Computed values

Ta9Au2 (I4/mmm), (107) surface
functional: DFT-r2SCAN
surface energy: 2.48 J/m2

tetragonal Mn₂FePt₅ (P4/mmm)
functional: DFT-r2SCAN
magnetic moment: 0.61 μB/atom

rutile SnO₂ (P4₂/mnm)
functional: DFT-HSE06
calculated band gap: 2.93 eV
measured: band gap 3.5 eV (rutile)

monoclinic Pb₂Te₃ (C2/c), (112)-oriented surface
functional: r2SCAN+rVV10
surface energy: 0.42 J/m2

Hg2InNbO6 (R-3)
functional: DFT-r2SCAN
bulk modulus: 175 GPa

Tm3CuGeS7 (P63), (10-10) surface
functional: DFT-r2SCAN
surface energy: 0.67 J/m2

monoclinic InGa₃Te₄ (Pm)
functional: r2SCAN+rVV10
formation energy: -0.42 eV/atom

tetragonal MgBeTe₂ (I4̄2d), H interstitial defect
functional: r2SCAN+rVV10
binding energy of one added H atom: -1.68 eV
volume that one added H atom takes up: 4.5 Å³
change of the cell's net moment with one H atom added: 0.00 μB

cubic KPt₄Ge₁₂ (Im3̄), (100)-oriented surface
functional: DFT-r2SCAN
surface energy: 0.79 J/m2

orthorhombic TiNbCoNiSi₂ (Pmn2₁)
functional: DFT-r2SCAN
mean energy of a set of vacancies: 2.57 eV

Ba3Pt4Au11 (P-62m), (10-10) surface
functional: DFT-r2SCAN
work function: 4.19 eV

orthorhombic LiV₃O₄ (Cmmm), (201)-oriented surface, slab: large
functional: DFT-r2SCAN
adsorption energy of H by r2SCAN: -0.18 eV

triclinic Li₂Mo₃Te₄ (P1̄)
functional: DFT-r2SCAN
formation energy: -0.56 eV/atom

rhombohedral Cs₄PbMg₃I₁₂ (R3̄m), (011̄2)-oriented surface, terminated at a different atomic plane
functional: DFT-r2SCAN
surface energy: 0.18 J/m2

rhombohedral AuScW₂N₄ (R3̄m)
functional: DFT-r2SCAN
calculated band gap: 0.00 eV

triclinic Nd₈BiO₄(AsO₄)₇ (P1)
functional: DFT-r2SCAN
remark: 4f moments left out
magnetic moment: 0.00 μB/atom